C₄₉-TiSi₂ deposited on silicon(100), with Pt segregated at the interface was studied in r2SCAN with HSE06 band edges (remark: this method failed its lab check), where its n-type SBH equals 0.95 eV and its p-type SBH equals 0.17 eV.

monolayer W₀.₂₅Mo₀.₇₅Se₂ stacked on monolayer molybdenum ditelluride was studied in r2SCAN+rVV10, where its E_bind equals 17.20 meV Å⁻², its d_interlayer equals 3.72 Å and its interface dipole equals 0.036 eV.

a monoclinic LSO(10-1)/tetragonal InGaSb₂(001) [zincblende (100)] stack was studied in r2SCAN+rVV10 with HSE06 band edges, where its hole barrier from Lu₂SiO₅ into InGaSb₂ equals -4.40 eV and its electron barrier from InGaSb₂ into Lu₂SiO₅ equals 2.01 eV.

Within DFT-r2SCAN, a largely disordered Ca₃Al/a-Al₂O₃ stack (remark: a learned potential made the glass; this method failed its lab check) is found to have an effective metal work function of 3.021 eV.

Within r2SCAN+rVV10, cubic PtIn₂(110)/cubic ScPdSb(110) is found to have a shortest film–substrate distance of 2.73 Å and an interface dipole of 0.46 eV.

orthorhombic vanadium monoboride (010)/rhombohedral barium titanate (11-20) was studied in r2SCAN+rVV10, where its shortest film–substrate distance equals 1.90 Å and its interface dipole equals 0.65 eV.

Within r2SCAN+rVV10 with HSE06 band edges, P63/mmc MnAs(10-10) on P-43m Cu3TaS4(110) (remark: this method failed a lab check: a barrier's change between two metals on one substrate) is found to have an n-type SBH of 1.79 eV and a p-type SBH of 1.06 eV.

Within r2SCAN+rVV10, tetragonal Mo₃B₂(100)/hexagonal boron nitride (0001) (remark: this method failed a lab check: work of separation) is found to have a work per unit area to separate the interface into two free surfaces of 0.56 J/m^2.